Computed values

Zn2SnSiN4 (I-4), Bi replacing Sn (BiSn), 1 in every 5 substituted by DFT (PBEsol) → net spin magnetic moment per cell 0.926 μ_B, maximum site-projected spin moment 0.145 μ_B
MgSc2Pd3 (P4/mmm) by MACE-MPA-0 (machine-learned potential) → E_f -0.9 eV atom⁻¹
TiRhCoSn (F-43m), (110) surface, 8.7 Å film by DFT (PBEsol) (remark: not the ground state) → density of states N(E) averaged over approximately EF ± 0.2 eV 0.784 states/eV per atom, spin polarisation near the Fermi level -0.31 %, maximum site-projected spin moment 0.615 μ_B
Zn5S2SeTe2 (11-20) surface (R3m), 4.0-Å-thick slab by r2SCAN meta-GGA → calculated band-gap energy 3.2 eV
La2MnRh3Sb4 (P-4m2), neutral vacancy on the Sb sublattice (VSb) (site 3 of 3), 30 atoms per supercell, pure elements as reference by PET-OMat-S (machine-learned potential) → energy of formation 2.6 eV
β-TaNO (P21/c), Re substituting for Ta, 1 in 8 by r2SCAN meta-GGA → net spin magnetic moment per cell 1.999 μ_B
La2Sb (100) surface (P4/nmm), 9.2-Å-thick slab by DFT (PBEsol) → E_surf 0.9 J/m^2
Pb6SnTe7 (R-3), Bi replacing Te (BiTe) (next to 5 Pb and 1 Sn), 1 in every 14 substituted by rVV10 → calculated HOMO-LUMO gap 0.000 eV
ScZnGaAl (Pmmm), neutral Sc-on-Al antisite defect (ScAl), 32 atoms per supercell, pure elements as reference by PET-OMat-S (machine-learned potential) → energy of formation 0.5 eV
Nb2Au (100) surface (P4/nmm), 8.4-Å-thick slab by r2SCAN meta-GGA → E_surf 2.2 J/m^2
Ti3In (Fm-3m) by HSE06 hybrid DFT → density of states N(E) averaged over approximately EF ± 0.4 eV 0.559 states/eV per atom, spin polarisation near the Fermi level -15.77 %, maximum site-projected spin moment 1.744 μ_B
RhPt3Al4 (R3), Ir replacing Pt (IrPt), 1 in every 12 substituted by optB88-vdW → density of states N(E) averaged over approximately EF ± 0.4 eV 0.419 states/eV per atom
hexagonal Rb2GeF6 (P63mc), neutral vacancy on the F sublattice (VF) (5-fold site), calculated in a cell of 36 atoms by DFT (PBEsol) → net spin magnetic moment per cell 1 μ_B, maximum site-projected spin moment 0.165 μ_B
ScIrGa2 (001) surface (P21/m), 14.4-Å-thick slab by BEEF-vdW (remark: doubtful: it includes the strain energy of another functional's geometry) → E_surf 1.2 J/m^2
WMoSSe3, neutral vacancy on the Se sublattice (VSe) (site 2 of 3) in a sheet, calculated in a cell of 36 atoms by DFT (PBEsol) (remark: doubtful) → electron affinity χ 4.5 eV
Ca2PtPd (110) surface (Fm-3m), 4.9-Å-thick slab by r²SCAN+SOC → WF 3.0 eV
Pd2Si (P31m), As replacing Pd (AsPd) (4-fold site), 1 in every 18 substituted by r²SCAN+SOC → density of states N(E) averaged over approximately EF ± 0.4 eV 0.226 states/eV per atom
AuAl (P-31m), Sn replacing Al (SnAl), 1 in every 18 substituted by r2SCAN meta-GGA → ΔE_sub 1.2 eV
TiIrZn2 (110) surface (F-43m), 12.9-Å-thick slab by r²SCAN+SOC → calculated band-gap energy 0.0 eV
Sc4Au3Sn (R-3m) by r2SCAN meta-GGA → length of lattice vector a 4.808 Å, lattice constant c 24.46 Å
HfCr2Al5 (C2/m), Ti replacing Hf (TiHf), 1 in every 4 substituted by HSE06 hybrid DFT → density of states N(E) averaged over approximately EF ± 0.4 eV 0.248 states/eV per atom, spin polarisation near the Fermi level -7.51 %, net spin magnetic moment per cell 29.12 μ_B, maximum site-projected spin moment 3.654 μ_B
GaNbO4 (010) surface (P2/c), 5.6-Å-thick slab by r2SCAN meta-GGA (remark: doubtful: the cells may differ in a second way, such as a distortion that only some of them made, so their differences needn't come from the stated change) → calculated Eg^dir 4.160 eV
Pt4PdNi5 (P4/mmm) by DFT (PBEsol) → transverse sound velocity vt of the polycrystalline aggregate 2.570 km s⁻¹, Debye temperature from elastic wave velocities 366.1 K
Gd2Te3 (100) surface (Pnma), 11.9-Å-thick slab by DFT (PBEsol) → avg. NN distance rNN 3.039 Å, slab thickness between the outermost nuclei 11.19 Å, minimum distance between any two atoms 2.972 Å